Simulation summary

[DFT (PBE)] Sn2Si4C5Ge (P3m1), neutral Si vacancy (site 1 of 4), 36-atom cell, from the pure elements: formation energy E_f = -1.34 eV
[r2SCAN meta-GGA] NaAlGe (sodium aluminum germanide) (No. 129), Bi_Ge center, 1 of 8 replaced (remark: doubtful: it includes the strain energy of another functional's geometry): energy of substitution = 0.55 eV
[SevenNet-l3i5 (machine-learned potential)] Mg2CdZn3Se6 (magnesium cadmium zinc selenide) (No. 156), Va_Zn (q = 0) center (site 1 of 3), 36-atom cell, μ_i = μ_i(pure element): formation energy E_f = 3.23 eV
[DFT (PBEsol)] RhNi4 intermetallic (No. 71): average volume per atom = 11.1 A^3/atom
[DFT (PBEsol)] Mg2In4SbAs (Cc): average volume per atom = 24.6 A^3/atom
[DFT (PBEsol)] (110) Heusler MnCo2Si surface, 5.9-Å-thick slab: electronic density of states near the Fermi level (within about 0.2 eV) = 0.845 states/eV per atom, degree of spin polarisation around E_F = 13.57 %, largest single-site spin moment (m_max) = 3.213 μ_B
[DFT (PBE)] CaCo2As2 (I4/mmm), (101) surface, 11.2 Å film: average nearest-neighbor distance ⟨d_NN⟩ = 2.422 Å, geometric slab thickness excluding atomic radii = 10.35 Å, minimum nearest-neighbour distance = 2.224 Å
[DFT (PBE)] Si3C, (11-20)-oriented film, about 8 Å thick, with tin in place of the outermost silicon: electronic density of states near the Fermi level (within about 0.2 eV) = 0.264 states/eV per atom